Computed values

formula	space group	system	theory	remark	result
Zn2Au3Cu3Ba8	P1	-	r²SCAN	-	near-Fermi-level density of states (DOS, window half-width ≈ 0.4 eV) 0.751 states/eV per atom
Li2BaGeS4	P-421m	-	DFT-LDA	-	near-Fermi-level density of states (DOS, window half-width ≈ 0.4 eV) 0.316 states/eV per atom
Co4Pt4Si3Ge	Pm	-	r²SCAN	-	near-Fermi-level density of states (DOS, window half-width ≈ 0.4 eV) 0.432 states/eV per atom; spin polarisation of the electronic states near the Fermi level -21.81 %; max. atomic spin moment m_s 1.479 μ_B
Al7Cu2Ni5	Cmmm	-	BEEF-vdW	-	near-Fermi-level density of states (DOS, window half-width ≈ 0.4 eV) 0.312 states/eV per atom
CoTaSc	P4/nbm	-	GGA-PBEsol	-	near-Fermi-level density of states (DOS, window half-width ≈ 0.4 eV) 1.121 states/eV per atom; Hill shear modulus 25.37 GPa; Young's modulus (Voigt–Reuss–Hill average) 71.86 GPa; c11 200.1 GPa; c12 149.1 GPa; c13 94.63 GPa
Cu2La2O5	Pbam	+1.2% biaxial strain in the (001) plane	r²SCAN+SOC	-	near-Fermi-level density of states (DOS, window half-width ≈ 0.4 eV) 0.240 states/eV per atom
NpSi	P21/m	+3% biaxial strain in the (100) plane	HSE	-	near-Fermi-level density of states (DOS, window half-width ≈ 0.4 eV) 0.594 states/eV per atom; max. atomic spin moment m_s 3.714 μ_B
Pt3Ir2CuAl6	Cmmm	-	AM05	-	near-Fermi-level density of states (DOS, window half-width ≈ 0.4 eV) 0.266 states/eV per atom
W2Se	C2/m	-	GGA-PBEsol	-	near-Fermi-level density of states (DOS, window half-width ≈ 0.4 eV) 0.595 states/eV per atom
Sb3Ga3N5As	P3m1	-	r²SCAN+D3(BJ)	-	near-Fermi-level density of states (DOS, window half-width ≈ 0.4 eV) 0.211 states/eV per atom
Pt2GeSn	Fdd2	-	r²SCAN	-	near-Fermi-level density of states (DOS, window half-width ≈ 0.4 eV) 0.379 states/eV per atom; Hill shear modulus 44.11 GPa; Young's modulus (Voigt–Reuss–Hill average) 120.6 GPa; polycrystalline Poisson's ratio ν (Hill average) 0.367; aggregate compressional wave velocity V_P 4.019 km/s; transverse acoustic velocity v_T in polycrystalline form 1.843 km/s
Pd4Zr2HfAs4	Pm	-	HSE	doubtful: the average over energy may be far from the value at the Fermi level itself, and can even change the other way	near-Fermi-level density of states (DOS, window half-width ≈ 0.4 eV) 0.117 states/eV per atom
Zn3AuPdNi	I4/mmm	-1.5% biaxial strain in the (110) plane	r²SCAN	-	near-Fermi-level density of states (DOS, window half-width ≈ 0.4 eV) 0.313 states/eV per atom; E(ε) − E(0) 2.742 meV/atom; half-trace of the in-plane stress tensor (compression negative) -2.054 GPa
Pb3Ba	R-3m	-	GGA-PBEsol	-	near-Fermi-level density of states (DOS, window half-width ≈ 0.4 eV) 0.513 states/eV per atom
SnIr6Ge	I-42m	-	MS1	-	near-Fermi-level density of states (DOS, window half-width ≈ 0.4 eV) 0.665 states/eV per atom
Co8WTiTa2	P-4m2	at 4 GPa	GGA-PBEsol	-	near-Fermi-level density of states (DOS, window half-width ≈ 0.4 eV) 1.440 states/eV per atom; spin polarisation of the electronic states near the Fermi level -7.36 %; max. atomic spin moment m_s 0.250 μ_B
In2ScS4	Imma	+4.5% shear strain between [100] and [001]	TM	-	near-Fermi-level density of states (DOS, window half-width ≈ 0.4 eV) 0.409 states/eV per atom
CoNiB	Aem2	-0.75% biaxial strain in the (100) plane	GGA-PBEsol	-	near-Fermi-level density of states (DOS, window half-width ≈ 0.4 eV) 0.980 states/eV per atom; spin polarisation of the electronic states near the Fermi level -25.65 %; max. atomic spin moment m_s 0.590 μ_B; E(ε) − E(0) 1.410 meV/atom; half-trace of the in-plane stress tensor (compression negative) -3.761 GPa
Li2MgNi3H9	P-3m1	-	vdW-DF-C09	-	near-Fermi-level density of states (DOS, window half-width ≈ 0.4 eV) 0.136 states/eV per atom
FeGe2SeTe2	C2/m	-	TM	doubtful: the cell's symmetry or starting geometry may have kept it from a lower structure	near-Fermi-level density of states (DOS, window half-width ≈ 0.4 eV) 0.463 states/eV per atom; max. atomic spin moment m_s 2.946 μ_B
Zn2NiCo11Ru2	I4/mmm	+2% biaxial strain in the (001) plane	SOGGA11	-	near-Fermi-level density of states (DOS, window half-width ≈ 0.4 eV) 1.664 states/eV per atom; spin polarisation of the electronic states near the Fermi level -23.17 %; max. atomic spin moment m_s 1.426 μ_B
In4MnMgSe8	R3m	-	r²SCAN	not the ground state	near-Fermi-level density of states (DOS, window half-width ≈ 0.4 eV) 0.098 states/eV per atom; spin polarisation of the electronic states near the Fermi level 92.97 %; max. atomic spin moment m_s 4.502 μ_B
In3HfRh8	P3m1	on the lattice of Cd3HfRh8	DFT-LDA	-	near-Fermi-level density of states (DOS, window half-width ≈ 0.4 eV) 0.902 states/eV per atom
Y5S6	C2/m	-	AM05	-	near-Fermi-level density of states (DOS, window half-width ≈ 0.4 eV) 0.355 states/eV per atom